Compound	Space group	System	Method	Remark	Result
Al3Ni2	P-3m1	randomly placed interstitial O atoms, concentration of 3.0 per 100 lattice sites, initially placed at the site identified by a DFT search	PBEsol	the interstitials may not be on their most stable site; many interstitials left their starting site	density of states at the Fermi level 0.27 states/(eV atom)
Mo3Al8	C2/m	antisite disorder, chemical long-range order 0.75 on a scale from 0 for random to 1 for ordered	PBEsol	a cell changed shape, which a film might not allow	density of states at the Fermi level 0.37 states/(eV atom); excess energy per atom over the defect-free crystal 0.138 eV atom⁻¹
Ni2Si	Pnma	free-standing 0.48 nm diameter [001] nanowire, 12-atom Ni8Si4 repeat unit	PBEsol on rescaled r2SCAN geometries	functionals differ widely on its moments; its moments gain little, and may vanish with more k-points	density of states at the Fermi level 0.652 states/(eV atom)
Ta	Im-3m	free-standing 0.46 nm diameter [100] nanowire, 3 atoms/cell	PBEsol on rescaled r2SCAN geometries	functionals differ widely on its moments	density of states at the Fermi level 1.36 states/(eV atom)
PdSi	Pnma	randomly placed Si vacancies, 12% of Si sites, equivalent to 6.2 per 100 total lattice sites	LDA on PBEsol geometries	a cell changed shape, which a film might not allow	density of states at the Fermi level 0.27 states/(eV atom)
Ir	Fm-3m	free-standing 0.68 nm thick (110) film, 5-atomic-layer slab, ordered H adsorption on the top side at a coverage of 9.5 × 10¹⁴ atoms/cm²	PBEsol on rescaled r2SCAN geometries	functionals differ widely on its moments	density of states at the Fermi energy per conductor atom 1.63 states/(eV atom)
Ag	Fm-3m	free-standing 1.31 nm diameter [100] nanowire, 32 atoms/cell	r2SCAN	-	density of states at the Fermi level 0.330 states/(eV atom)
Rh	Fm-3m	free-standing 1.1 nm thick (111) film, 5-atomic-layer slab, ordered O adsorption on the top side at a coverage of 8 × 10¹⁴ atoms/cm²	r2SCAN	magnetic here, unlike the bulk, perhaps spuriously; functionals differ widely on its moments	density of states at the Fermi energy per conductor atom 1.22 states/(eV atom)
Al	Fm-3m	randomly placed P atoms on Al sites, 5.8 per 100 lattice sites	PBEsol	-	density of states at the Fermi level 0.39 states/(eV atom)
Pd2Si	P-62m	free-standing 0.56 nm thick (10-10) film, atomic layers: 7, termination: Pd on Si (both surfaces), as-cut outer layer spacing: 0.34 Å	PBEsol + non-self-consistent spin-orbit coupling on rescaled r2SCAN geometries	-	density of states at the Fermi level 0.285 states/(eV atom)
TaN	P-6m2	free-standing 0.43 nm diameter [2-1-10] nanowire, 4-atom Ta2N2 repeat unit	RPBE on rescaled r2SCAN geometries	-	density of states at the Fermi level 0.458 states/(eV atom)
CuAl2	I4/mcm	free-standing 0.71 nm thick (110) film, 7 atomic layers, both faces Al-terminated and cut 0.77 Å above the next Cu layer	r2SCAN	-	density of states at the Fermi level 0.364 states/(eV atom)
TaSi2	P6222	randomly placed interstitial O atoms, 3.2 defects per 100 lattice sites	r2SCAN on PBEsol geometries	the interstitials may not be on their most stable site	density of states at the Fermi level 0.31 states/(eV atom)
IrSi	Pnma	antisite disorder, chemical long-range order 0.90 on a scale from 0 for random to 1 for ordered	PBEsol	a cell changed shape, which a film might not allow	density of states at the Fermi level 0.31 states/(eV atom); excess energy per atom over the defect-free crystal 0.102 eV atom⁻¹
CoSi2	Fm-3m	free-standing 1.23 nm thick (111) film, 12 atomic layers, Si termination top and bottom, bulk-truncated d_12(Si–Co) = 0.77 Å, ordered H adatoms (8.2 nm⁻²) on the top face only	r2SCAN	-	density of states at the Fermi energy per conductor atom 0.407 states/(eV atom)
Ru	P63/mmc	free-standing 1.07 nm thick (0001) film, 5-atomic-layer slab, ordered F adsorption on the top side at a coverage of 7.9 × 10¹⁴ atoms/cm²	RPBE on rescaled r2SCAN geometries	-	density of states at the Fermi energy per conductor atom 1.14 states/(eV atom)